First-principles data

According to MGGAC, MoPd8 (No. 139) has a density of states within about 0.2 eV of the Fermi energy of 0.808 states/eV per atom.
At the HSE06 level, the La2BiTe(11-20) surface (No. 166) (d_slab = 6.9 Å) shows a density of states within about 0.2 eV of the Fermi energy of 0.349 states/eV per atom.
At the SOGGA level, the Hf3Ti2In(010) surface (No. 65) (d_slab = 19.8 Å) shows a density of states within about 0.2 eV of the Fermi energy of 1.512 states/eV per atom.
At the LDA level, the MnFe2Ni3(010) surface (No. 38) (d_slab = 3.4 Å) shows a density of states within about 0.2 eV of the Fermi energy of 1.146 states/eV per atom, a DOS spin polarization near EF of -64.02 % and a largest on-site spin moment of 3.985 Bohr magnetons.
According to r2SCAN+SOC, the Hf2RhAu3(110) surface (No. 99) (d_slab = 9.8 Å) has a density of states within about 0.2 eV of the Fermi energy of 0.447 states/eV per atom.
According to PBEsol, the MoAl4(100) surface (No. 87) (d_slab = 13.1 Å) has a density of states within about 0.2 eV of the Fermi energy of 0.539 states/eV per atom.
At the PBEsol level, the CaYPt4Sn2(11-20) surface (No. 187) (d_slab = 6.8 Å) (remark: doubtful) shows a density of states within about 0.2 eV of the Fermi energy of 0.531 states/eV per atom.
According to PBEsol, the W7Ni6(10-11) surface (No. 166) (d_slab = 4.1 Å) has a density of states within about 0.2 eV of the Fermi energy of 1.229 states/eV per atom.
At the rMS-RPBEl level, the Fe2PdNi(100) surface (No. 139) (d_slab = 9.0 Å) shows a density of states within about 0.2 eV of the Fermi energy of 0.771 states/eV per atom, a DOS spin polarization near EF of -63.75 % and a largest on-site spin moment of 3.147 Bohr magnetons.
At the PBEsol level, the Ba2SnBi2(100) surface (No. 127) (d_slab = 12.6 Å) (remark: doubtful) shows a density of states within about 0.2 eV of the Fermi energy of 0.396 states/eV per atom.
According to HSE12s, the Fe4PtNi(110) surface (No. 47) (d_slab = 6.2 Å) has a density of states within about 0.2 eV of the Fermi energy of 0.272 states/eV per atom, a DOS spin polarization near EF of -18.84 % and a largest on-site spin moment of 3.470 Bohr magnetons.
According to HSE06, the (100) surface of NbW8 (I4/mmm) (4.8 Å film) has a density of states within about 0.2 eV of the Fermi energy of 1.018 states/eV per atom.
At the r²SCAN level, Mg8La (No. 139) shows a density of states within about 0.2 eV of the Fermi energy of 0.388 states/eV per atom.
According to r2SCAN+rVV10, the Ti5Sb3(101) surface (No. 140) (d_slab = 12.0 Å) has a density of states within about 0.2 eV of the Fermi energy of 0.896 states/eV per atom.
At the HSE06 level, SnTe (No. 194) shows a density of states within about 0.2 eV of the Fermi energy of 0.137 states/eV per atom.
According to BEEF-vdW, a sheet of BiSb2Te4 (No. 166) (1 ML) (remark: doubtful) has a density of states within about 0.2 eV of the Fermi energy of 0.519 states/eV per atom.